With HSE06@PBE, we obtain for AuBS2 in No. 122 a calculated minimum vertical band gap of 2.557 eV.

With DFT (PBE), we obtain for Ti2CSn in No. 194 (at the lattice parameters of Hf2CSn) an average DOS within approximately ±0.2 eV of the Fermi level of 0.652 states/eV per atom.

Calculations on Sn2AsBr in No. 38 (uniaxial strain ∥ [100]: +3%, transverse dimensions constant) with DFT-LDA yield an E_strained − E_unstrained of 4.494 meV atom⁻¹ and a uniaxial stress (tension positive) of 1.948 GPa.

Calculations on B2 YMg in No. 221 with PET-OMAD-S (machine-learned potential) yield a G_H of 21.33 GPa, a modulus of elasticity (Hill average) of 54.47 GPa, an elastic constant C11 of 51.40 GPa, an elastic constant C12 of 35.32 GPa, an elastic constant C44 of 39.99 GPa and a polycrystalline Poisson's ratio ν (Hill average) of 0.277. In the lab, it shows a shear modulus of 26.8 GPa (Voigt average from measured stiffnesses), a C11 of 53.3 GPa, a C12 of 36.4 GPa and a C44 of 39 GPa.

Calculations on Pt5Pd3Si8 in No. 6 with PET-OMAD-S (machine-learned potential) yield a minimum optical phonon frequency ω_min at the Γ point (imaginary modes negative) of 35.99 1/cm.

Calculations on Pt4SiGe3 in No. 146 with MACE-MPA-0 (machine-learned potential) yield an E_f of -0.37 eV/atom.

Calculations on CdSnO2 in No. 99 (under 2 GPa) with r2SCAN+D3(BJ) (remark: without LO-TO splitting) yield a highest phonon wavenumber at q = 0 (without LO–TO splitting) of 505 1/cm.

Calculations on Sr3SiS in No. 156 with r2SCAN meta-GGA yield a calculated minimum vertical band gap of 0.931 eV.

With LDA+SOC, we obtain for Ga5Al3S8 in No. 156 a calculated band-gap energy of 1.11 eV.

With DFT (PBEsol), we obtain for HfZrO4 in Pmmn (remark: doubtful) a hole eff. mass (directional harmonic avg.) of 1.216 m0.

With r2SCAN meta-GGA, we obtain for rhenium (Re) in No. 194 (+2% strain applied along the [0001] axis) an average DOS within approximately ±0.2 eV of the Fermi level of 0.662 states/eV per atom, a Fermi velocity averaged over the Fermi surface of 5.859 10⁵ m/s, an E_strained − E_unstrained of 10.76 meV atom⁻¹ and a uniaxial stress (tension positive) of 11.60 GPa.

With DFT (PBEsol), we obtain for RuCo2Cu in No. 44 (-3% strain applied along the [010] axis) an average DOS within approximately ±0.2 eV of the Fermi level of 1.271 states/eV per atom, a Fermi velocity averaged over the Fermi surface of 2.120 10⁵ m/s, a spin polarization around the Fermi energy of -5.08 %, a largest on-site spin moment of 1.197 μ_B and a uniaxial stress (tension positive) of -10.09 GPa.